Simulation summary

According to HSE06-D3(BJ)//r2SCAN+rVV10, the ligand transfer F* + Zn(acac)2 → acac* + ZnF(acac), which hands acac to the added Al atom (originally bonded to 5 F) on α-AlF3(01-12) with one added AlF3 unit (1.92 nm² cell) (remark: r2SCAN+rVV10 missed its lab check on barriers; a higher saddle may lie on the way; a lower path may exist; the barrier may be largely the molecule's release from another site; the products lie above the transition state; the saddle covers only part of the step) has a barrier height measured from the adsorbed state of 1.65 eV and an energy of the TS referenced to the separated reactants of -0.49 eV. According to r2SCAN meta-GGA, a Zn atom (bonded to 4 O; to 5 O without the defect; 2.25 Å from the defect) at interstitial H (charge -1; as a hydroxyl; nearest metals Zn at 2.2 Å, Zn at 2.4 Å, In at 2.5 Å, Zn at 2.7 Å and In at 2.7 Å) in amorphous In-Ga-Zn-O (In:Ga:Zn = 5:1:6) (remark: such values missed their lab check; a learned potential made the glass; it may ionize in a larger cell; metals trap two of the electrons, and in HSE06 such forms are almost never as stable as charge +1) has a C_Q(⁶⁷Zn) of 21.3 MHz and a ηQ of 0.81. According to rev-vdW-DF2, the decomposition of SiH2I2* to SiHI2* + H* over silicon-terminated TaSi2(10-12) with preadsorbed fluorine (15.7 atoms/nm²) (A = 1.53 nm²) (remark: the layer has a lower arrangement that the search missed; the surface itself rearranges; the layer rearranges into a lower form than its reference; the search may have missed a lower arrangement of the layer; may include a further rebuilding of the surface) has a dTS(Si-H), breaking bond of 1.82 Å, an imaginary frequency of the transition state (magnitude, rigid slab) of 193 cm-1, a q_ads(TS), net Bader charge of -0.16 e and a ZPE correction to Ea,fwd of -0.03 eV. According to PBE0-D3(BJ)//ωB97X-D3(BJ), the ionizing electron–Cr(C6H6)(CO)3 collision producing Cr(C6H6)(CO)2 + CO⁺ + 2e in the gas phase (remark: not checked against measurements; the double hybrid and the other functionals disagree; a ground state's spin is unsure) has a thermochemical reaction threshold ΔE(0 K) of 15.97 eV. At the r2SCAN meta-GGA level, an O atom (bonded to 1 In and 2 Zn; 2.71 Å from the defect) at an O vacancy (charge +2; the missing O was bonded to 1 Ga and 3 Zn; nearest metals Zn at 1.7 Å, Zn at 2.4 Å, Ga at 2.4 Å, Zn at 3.0 Å and Ga at 3.3 Å) in amorphous In-Ga-Zn-O (In:Ga:Zn = 1:1:2) (remark: not checked against measurements; a learned potential made the glass; includes a lasting rearrangement of the glass; without the cell's charged background, about 0.2 eV higher per unit of positive charge; with the core hole its sign may differ) shows an O 1s XPS binding energy shift (initial-state approximation) referenced to the mean of all O sites in the defect-free film of -0.85 eV and an initial-state ΔBE(O 1s) vs. the same atom without the defect of 0.05 eV. According to LAK ΔSCF on r2SCAN geometries, a Ga atom (with a share of the trapped electrons; neighbours O at 1.88, 1.92, 1.93 and 2.19 Å; nearest metal In at 2.85 Å; 1.76 Å from the defect) at an O vacancy holding one H (charge -1; as H on metal; the missing O was bonded to 1 In, 1 Ga and 1 Zn; nearest metals In at 1.7 Å, Ga at 1.8 Å, Ga at 2.7 Å, Ga at 3.1 Å and In at 3.7 Å) in amorphous In-Ga-Zn oxide (In:Ga:Zn = 3:2:1) (remark: not checked against measurements; a learned potential made the glass; metals trap two of the electrons, and in HSE06 such forms are almost never as stable as charge +1; includes a lasting rearrangement of the glass; without the cell's charged background, about 0.2 eV higher per unit of positive charge) has a Ga 2p core-level binding energy shift relative to the Ga average in the defect-free film of -0.53 eV. At the r2SCAN meta-GGA level, a Zn atom (bonded to 4 O; 3.86 Å from the defect) at an O vacancy (charge 0; the missing O was bonded to 4 In; nearest metals In at 1.4 Å, In at 2.0 Å, In at 2.4 Å, In at 2.8 Å and Zn at 3.7 Å) in amorphous ternary oxide containing indium and zinc in a mole ratio of 2 to 1 (remark: not checked against measurements; a learned potential made the glass; with the core hole its sign may differ) shows a Zn 1s XPS binding energy shift (initial-state approximation) referenced to the mean of all Zn sites in the defect-free film of -0.22 eV and an initial-state ΔBE(Zn 1s) vs. the same atom without the defect of -0.03 eV. At the ωB97M-V/SMD//B3LYP-D4 level, the aqueous cleavage of the Si-C bond of Si(OH)3-CH3 (a cluster model of a low-k organosilicate) by acid hydrolysis with H3O⁺ (1 further explicit water, etchant at 1 mol/L, dissociative path) (remark: this method missed its lab check; with so few waters the separated reactants lie too high, so the etchant seems too reactive) shows a free energy of the pre-reaction complex with respect to the isolated reactants at 25 °C of 19.4 kJ/mol, a Gibbs energy of the first transition state relative to the separated reactants (Si-C breaks and H transfer, 25 °C) of 159.4 kJ/mol, a Gibbs energy of the first intermediate relative to the separated reactants (with the bond broken and nothing in its place, 25 °C) of 130.3 kJ/mol, a G_rel of Int2 (bond cleaved without replacement, T = 25 °C, isolated reactants as zero) of 136.8 kJ/mol and a Gibbs free energy of the product complex relative to the separated reactants at 25 °C of -43.7 kJ/mol. At the B2GP-PLYP-D3(BJ)//ωB97X-D3(BJ) level, the gas-phase dissociative electron attachment e⁻ + Hf(NMe2)3(OSiH3) → Hf(NMe2)3 + SiH3O⁻ (remark: not checked against measurements) shows a thermochemical reaction threshold ΔE(0 K) of 3.11 eV. According to HSE06 hybrid DFT, aluminum at the gallium position paired with calcium at the gallium position in wurtzite GaN (charge +1, spin 1, about C1 symmetry, nucleus: Ga with 4 N at 1.92 to 1.96 Å, 4.05 Å from the atom with the most spin) (remark: the isotropic part lacks core polarization) has a principal value of A(⁶⁹Ga) closest to zero of -49.2 MHz, a middle principal value of A(⁶⁹Ga) by magnitude of -51.5 MHz and a ⁶⁹Ga A-tensor eigenvalue of largest magnitude of -52.5 MHz. At the ωB97M-V/SMD//B3LYP-D4 level, the aqueous cleavage of the Si-P bond of SiF3-PH2 (a cluster model of phosphorus-doped silicon) by F⁻ (associative attack at 1 molar etchant, with 3 more water molecules included explicitly) (remark: this method missed its lab check) shows a ΔG‡ at 25 °C (maximum rise in G from the reactants or any prior minimum) of 59.2 kJ/mol and a log10 k (Eyring, per bond, k in s⁻¹, 25 °C, 1 M etchant) of 2.4. At the HSE06 hybrid DFT level, substitutional gold paired with a lithium interstitial in c-Si (charge -1, spin 1/2, about C1 symmetry, nucleus: Si with 4 Si at 2.36 to 2.37 Å, 3.86 Å from the atom with the most spin) shows a Voronoi spin population of the atom of 0.030 electrons, a s-orbital spin population in the atom's PAW sphere of 0.003 electrons, a p contribution to the site's PAW-sphere spin magnetisation of 0.012 electrons and a d contribution to the site's PAW-sphere spin magnetisation of 0.001 electrons. At the HSE06-D3(BJ)//r2SCAN+rVV10 level, the etch step (*O)SiF3 + HCOOH(g) → *OH + SiF3(OCHO)(g) (HCOOH breaking the last Si-O back bond; once the site has reacted with 2 HF) on low-cristobalite SiO2(101) carrying 4.9 single silanol (≡Si–OH) sites per nm² (in-plane cell area of 1.63 nm²) (remark: r2SCAN+rVV10 missed its lab check on barriers; a higher saddle may lie on the way; the saddle covers only a later part of the step; the saddle covers only part of the step; the saddle may be that of another motion) shows a reverse activation barrier with respect to the adsorbed final state of 0.51 eV. At the PBEsol on HSE06 geometries level, aluminum at the yttrium position paired with aluminum at the yttrium position in C-type Y2O3 (charge -1, spin 1/2, on the Y site with 6 O at a mean 2.28 Å and the Y site with 6 O at a mean 2.28 Å, about C1 symmetry, nucleus: Y with 6 O at 2.24 to 2.39 Å, 3.83 Å from the atom with the most spin) (remark: hardly checked against measurements for such a metal; the orbital term is left out, and may be large; the isotropic part lacks core polarization) shows an isotropic part of the ⁸⁹Y hyperfine tensor of -21.0 MHz and an axial component b of the ⁸⁹Y hyperfine tensor (where A∥ = a + 2b) of -2.10 MHz. According to harmonic transition-state theory on optB88-vdW//rev-vdW-DF2, the reaction Pt(CO)* → Pt* + CO* on Si-terminated PtSi(011) (axes b < a < c) precovered with 12.7 Pt per nm² (1.58 nm² cell) (remark: the same calculation in rev-vdW-DF2 missed its lab check on clean surfaces' barriers; the surface itself rearranges; the layer rearranges into a lower form than its reference; the layer has a lower arrangement that the search missed; the barrier may be too high, as the path starts above the reactants' lowest state; counts from the reactant's rearranged layer; the top may be too high, as its layer is in a higher form than the reactant's; the layer is metastable) has a log₁₀ of the forward rate constant kf (s⁻¹) at 200 °C of 3.3, a log₁₀ of the forward rate constant kf (s⁻¹) at 300 °C of 4.8 and a log₁₀ of the forward rate constant kf (s⁻¹) at 400 °C of 6.0. According to optB88-vdW, Hf1 S2 [P-3m1, No. 164] (1T polytype, uniaxial tension along [2-1-10], all other stress components relaxed) (remark: not checked against measurements; in r2SCAN+rVV10 an instability sets in before the peak) has an engineering strain corresponding to the ideal tensile strength of 24.6 %.